Simulation summary

Bi<sub>2</sub>O<sub>3</sub>Sr<sub>3</sub>Te<sub>3</sub> (space group R3m) by r2SCAN+rVV10 → density 6.28 g/cm³, energy above competing phases 72 meV/atom, cohesive energy 4.20 eV/atom
L10 GaTi (space group P4/mmm) by r2SCAN meta-GGA → density 6.33 g/cm³, energy above competing phases -18 meV/atom, cohesive energy 4.29 eV/atom, states at Fermi level 0.61 per eV per atom
GeLi<sub>2</sub>Ni (space group F-43m) by r2SCAN meta-GGA → density 5.00 g/cm³, energy above competing phases 23 meV/atom, cohesive energy 3.27 eV/atom, states at Fermi level 0.41 per eV per atom
CNb<sub>2</sub>P MAX phase by r2SCAN+rVV10 → density 6.99 g/cm³, energy above competing phases -16 meV/atom, cohesive energy 7.11 eV/atom, states at Fermi level 0.32 per eV per atom [experiment: density 7.09 g/cm³ (theoretical density from lattice parameters)]
CaGa4 (space group I4/mmm) by r2SCAN meta-GGA → density 5.34 g/cm³, energy above competing phases -26 meV/atom, cohesive energy 3.11 eV/atom, states at Fermi level 0.15 per eV per atom
ScGa3Al2 (space group P4/mmm) by r2SCAN meta-GGA → density 5.08 g/cm³, energy above competing phases 75 meV/atom, cohesive energy 3.55 eV/atom, states at Fermi level 0.41 per eV per atom
Ni<sub>2</sub>ScZr<sub>3</sub> (space group Fmm2) by DFT (PBEsol) → density 6.83 g/cm³, states at Fermi level 1.15 per eV per atom
AlBaGeH (space group P3m1) by r2SCAN meta-GGA → density 4.59 g/cm³, energy above competing phases -92 meV/atom, cohesive energy 3.60 eV/atom
CsHgLiS<sub>2</sub> (space group P3m1) by r2SCAN+rVV10 → density 5.19 g/cm³, cohesive energy 2.86 eV/atom
B<sub>6</sub>O<sub>12</sub>RbTa (space group R-3c) by r2SCAN meta-GGA → density 3.67 g/cm³, energy above competing phases 24 meV/atom, cohesive energy 6.67 eV/atom
α-ClCs (space group Pm-3m) by r2SCAN+rVV10 → density 4.10 g/cm³, cohesive energy 3.39 eV/atom [experiment: density 3.988 g/cm³ (single crystal, 298 K), cohesive energy 3.23 eV per atom]
La<sub>2</sub>O<sub>5</sub>Re (space group I4/m) by r2SCAN meta-GGA → density 7.49 g/cm³, energy above competing phases -48 meV/atom, cohesive energy 6.77 eV/atom